DFT results

[HSE06 hybrid DFT] Si dangling bond (backed by two N and one O) with added H near the interface of SiO2 on Si3N4, z = 0.7 Å into amorphous Si3N4, with z = 0 at interface 2 (remark: one site in one model; shallow levels aren't counted; a lower structure may be missing): most stable charge state over the full EF range of the a-Si3N4 bandgap = 0.00 e